Compound; Space group; System; Functional; Workfunction [eV]
RuPt4Pd; P4/mmm; (110) surface, 5.8 Å film; DFT-PBEsol; 5.51
Ta4Cr; -; (100) film, about 7 Å thick ({210} on the underlying cubic axes), with Hf for the outermost Ta; WC; 3.69